Computed values

Q: What does PBEsol give for tetragonal Ca2PoTe (space group P4/mmm) (remark: doubtful)?
A: The ε_s is 13.2.

Q: What does r²SCAN give for ilmenite-type cadmium metastannate (under uniaxial strain of +0.75% in the [11-20] direction)?
A: The ε_s is 11.7.